Computed values

| compound | space group | case | measured | functional | remark | result |
|---|---|---|---|---|---|---|
| Li2SrSiO4 | I-42m | - | - | mTASK | - | calculated widest gap near the Fermi level 8.685 eV; calculated gap between filled and empty levels 8.685 eV |
| RbAlSbH | R3m | - | - | r²SCAN | - | calculated band gap 2.12 eV |
| Zr2ZnN | Cmcm | - | - | r2SCAN+SOC | doubtful: it includes the strain energy of another functional's geometry | formation energy -1.16 eV per atom |
| Mn4GaC2As | P-6m2 | (11-20) facet, 5.8 Å film | - | GGA-PBEsol | - | work function 4.55 eV |
| MnCl4 | P2/c | neutral Cl vacancy (1-fold site), 30-atom cell | - | DFT-LDA | - | net spin moment of the cell 19 μB; largest spin moment on one atom 3.833 μB |
| ScAu5 | - | slab cut parallel to the (010) plane, about 8 Å thick | - | GGA-PBEsol | - | work function 4.61 eV |
| ScGeSe | P4/nmm | (100) surface, 5.5 Å film | - | HSE | - | work function 4.21 eV |
| V3Co7 | C2/m | (100) surface, 6.2 Å film | - | r²SCAN | doubtful | density of states within about 0.2 eV of the Fermi level 0.630 states/eV per atom; spin polarisation near the Fermi level -74.85 %; largest spin moment on one atom 1.961 μB |
| Ag8Cu | P-31m | - | - | SevenNet-l3i5 (machine-learned potential) | - | shear modulus (Hill average) 22.71 GPa; Young's modulus (Hill average) 63.27 GPa; elastic constant C11 133.3 GPa; elastic constant C12 83.73 GPa; elastic constant C13 77.13 GPa; elastic constant C33 142.7 GPa |
| Y5Sc4Rh4 | I4/m | - | - | r2SCAN+rVV10+SOC | - | calculated band gap 0.00 eV |
| Ti2Ni2Zn3 | R-3m | (10-11) surface, 10.7 Å film | - | DFT-LDA | - | density of states within about 0.2 eV of the Fermi level 0.653 states/eV per atom |
| In3Bi3Se7S | R3m | - | - | GGA-PBEsol | - | volume 29.5 Å³ per atom |
| CdI2-type HfTe2 | - | Pd_Hf, 1 in 9 | - | HSE | doubtful: it includes the strain energy of another functional's geometry | substitution energy 2.56 eV |
| tetragonal antiperovskite Li2HOCl | - | V_Li^0, 40-atom cell | - | r2SCAN+D3(BJ) | - | net spin moment of the cell 1 μB |
| Au5Cu | P4/mmm | (110) facet, 8.1 Å film | - | OFR2 | - | density of states within about 0.2 eV of the Fermi level 0.323 states/eV per atom |
| Ba2In3Ga4Sn | C222 | Zn_Ga (site 2 of 3), 1 in 12 | - | MACE-MPA-0 (machine-learned potential) | - | substitution energy 0.25 eV |
| AuZn5 | P-62m | (10-10) surface, 12.4 Å film | - | vdW-DF-C09 | - | work function 3.15 eV |
| SrLaRh2N2 | P-4m2 | C_N, 1 in 8 | - | HSE | - | density of states within about 0.4 eV of the Fermi level 0.248 states/eV per atom |
| Sc4RhNi2 | R-3m | V_Sc^0 (11-fold site), 28-atom cell, from the pure elements | - | HSE | doubtful: it includes the strain energy of another functional's geometry | formation energy 1.91 eV |
| K2ScTlI6 | R3 | Se_I (site 2 of 2), 1 in 24 | - | HSE | - | substitution energy 1.69 eV |
| RbAg3Te2 | C2/m | - | - | r²SCAN | - | formation energy -0.47 eV per atom |
| Ni5Al3 | Cmmm | - | - | GGA-PBEsol | - | formation energy -0.58 eV per atom |
| Sc4ZrNi2Bi | Fmmm | Mg_Bi, 1 in 4 | - | DFT-LDA | doubtful: it includes the strain energy of another functional's geometry | substitution energy 2.32 eV |
| MgRh4Zn3 | R-3m | (11-20) surface, 6.4 Å film | - | r²SCAN | - | surface energy 1.84 J/m² |
| CrFe2Rh | I4/mmm | - | - | OFR2 | doubtful | density of states within about 0.2 eV of the Fermi level 1.009 states/eV per atom; mean Fermi velocity 3.047 10⁵ m/s; spin polarisation near the Fermi level -28.57 %; largest spin moment on one atom 2.440 μB |
| KAuBr3 | C2/m | - | - | r2SCAN+SOC | - | calculated band gap 0.73 eV |
| LuGe2TaO8 | I-4 | neutral Ge vacancy (site 2 of 2), 24-atom cell | - | HSE | - | mean outward shift of the defect site's first shell of neighbours 0.170 Å; largest shift of a host atom 0.196 Å |
| CaMg14Zr | P4/mmm | Ca_Mg^0 (site 4 of 5), 32-atom cell, from the pure elements | - | r2SCAN+SOC | doubtful: it includes the strain energy of another functional's geometry | formation energy 0.31 eV |
| Zn2SiO4-II | - | Ge_Si, 1 in 4 | undoped Zn2SiO4 (willemite, R-3): band gap = 5.4 eV | HSE06@PBE | - | calculated widest gap near the Fermi level 4.447 eV; calculated gap between filled and empty levels 4.447 eV |
| ZrCoHg | P-62m | - | - | GGA-PBEsol | - | density of states within about 0.4 eV of the Fermi level 0.982 states/eV per atom; spin polarisation near the Fermi level -4.11 %; shear modulus (Hill average) 27.43 GPa; Young's modulus (Hill average) 77.60 GPa; elastic constant C11 177.8 GPa; elastic constant C12 160.3 GPa |
| Pd5Al2 | C2/c | (001) facet, 10.7 Å film | - | r2SCAN+SOC | - | work function 4.57 eV |
| TaMnPt2 | I4/mmm | (100) facet, 3.9 Å film | - | HSE | doubtful | density of states within about 0.2 eV of the Fermi level 0.339 states/eV per atom |